Formula & Case & Theory & Remark & Bader charge of the reacting Li atom at the transition state [e] & Bader charge of the reacting F atom at the transition state [e] & Bader charge of the reacting Al atom at the transition state [e] & Bader charge of the reacting N atom at the transition state [e] \\
\hline
LiF(100) & ligand transfer F* + Al(NMe2)3 → NMe2* + AlF(NMe2)2, which hands NMe2 to a top Li atom (originally bonded to 5 F), 1.18 nm² cell & r2SCAN+rVV10 & the saddle may be that of another motion & 0.91 & -0.93 & 2.54 & -1.25 \\